{"compound": "amorphous indium gallium zinc oxide with an atomic ratio of In:Ga:Zn = 5:1:6", "system": "Zn atom (neighbours O at 1.91, 1.91 and 2.15 Å; nearest metal Ga at 2.78 Å; 1.67 Å from the defect) at an O vacancy holding one H (charge 0; as H on metal; the missing O was bonded to 1 In, 1 Ga and 1 Zn; nearest metals Zn at 1.7 Å, Ga at 1.8 Å, In at 2.3 Å, Zn at 3.4 Å and Zn at 3.5 Å)", "method": "HSE06 on r²SCAN geometries", "remark": "not checked against measurements; a learned potential made the glass; it may ionize in a larger cell; the isotropic part lacks core polarization; this form is never the stable one in HSE06", "isotropic ⁶⁷Zn hyperfine coupling [MHz]": 125, "principal ⁶⁷Zn hyperfine value (smallest in size) [MHz]": 113, "principal ⁶⁷Zn hyperfine value (middle in size) [MHz]": 118, "principal ⁶⁷Zn hyperfine value (largest in size) [MHz]": 142}
{"compound": "reactant-side complex (gas-phase ligand exchange, HfH3F + BH3 → HfH4 + BH2F)", "system": "singlet", "method": "ωB97X-D3(BJ)", "H-B Mayer bond order (additional bond between the two reactants)": 0.67, "total Hirshfeld charge on the first reactant's atoms [e]": 0.14}
{"compound": "otherwise clean Ge0.875Sn0.125(001)-2×1, strained to the lattice of Ge (−1.9%)", "system": "reaction Cl* + H* → HCl(g) (recombinative desorption) at neighbouring atoms of two dimers in one row (Ge-Cl and Ge-H), 2.56 nm² cell", "method": "r²SCAN+rVV10", "remark": "this method missed its lab check on barriers; a state with two lone dangling bonds may have a lower, spin-polarized form; one random arrangement of the alloy; the saddle may be that of another motion", "activation barrier [eV]": 1.50, "overall barrier (largest rise from any state to a later one, desorption included) [eV]": 1.81}
{"compound": "amorphous In-Ga-Zn oxide (In:Ga:Zn = 2:3:1)", "system": "12 O atoms (those within 4 Å of the defect) at an O vacancy (charge 0; the missing O was bonded to 1 In and 2 Ga; nearest metals Ga at 1.6 Å, Ga at 1.6 Å, In at 2.3 Å, Ga at 3.5 Å and Ga at 3.8 Å)", "method": "r²SCAN", "remark": "not checked against measurements; a learned potential made the glass", "mean initial-state O 1s binding-energy shift (relative to the same atoms without the defect) [eV]": 0.06}
{"compound": "a (001) superlattice of anatase TiO2 and ZrO2", "system": "2 and 1 cation planes in turn, stress-free, space group C2/c, the ideal anatase cell's axes a ≤ b, single domain at 0 K and fixed strain", "method": "r²SCAN+rVV10 with PBEsol's Born charges and ε∞", "remark": "this method missed its lab check", "lowest principal static permittivity": 19.5, "middle principal static permittivity": 41.7, "highest principal static permittivity": 47.4}
{"compound": "ZrSiO4", "space_group": "I41/amd", "system": "defect pair of a N substitutional on O and an Y substitutional on Zr (NO–YZr), charge 0, spin 1, about Cs symmetry, nucleus: Y with 7 O at 2.20 to 2.38 Å and 1 N at 2.69 Å, part of the defect, 2.69 Å from the atom with the most spin", "method": "PBEsol on HSE06 geometries", "remark": "the isotropic part lacks core polarization", "isotropic ⁸⁹Y hyperfine coupling a [MHz]": 1.19, "axial ⁸⁹Y hyperfine coupling b (A∥ = a + 2b) [MHz]": -1.17}
{"compound": "amorphous In-Ga-Zn oxide (In:Ga:Zn = 2:1:1)", "system": "O atom (bonded to 3 In and 1 Ga; 3.55 Å from the defect) at interstitial H (charge +1; as a hydroxyl; nearest metals Ga at 2.3 Å, In at 2.6 Å, In at 2.8 Å, Ga at 3.1 Å and In at 3.2 Å)", "method": "LAK on r²SCAN geometries", "remark": "such values missed their lab check; a learned potential made the glass; includes a lasting rearrangement of the glass", "quadrupole coupling C_Q of ¹⁷O [MHz]": 2.46}
{"compound": "a-GaZnO (Ga:Zn = 1:1)", "system": "Ga atom (bonded to 4 O; 2.99 Å from the defect) at an O vacancy with one H 2.2 Å away (charge -1; as H on metal; the missing O was bonded to 2 Ga and 2 Zn; the metals nearest to the vacant site are Ga at 1.4 Å, Ga at 1.6 Å, Zn at 2.1 Å, Zn at 2.6 Å and Zn at 2.7 Å)", "method": "HSE06 on r²SCAN geometries", "remark": "such values missed their lab check; a learned potential made the glass; metals trap two of the electrons", "quadrupole coupling C_Q of ⁷¹Ga [MHz]": -19.0}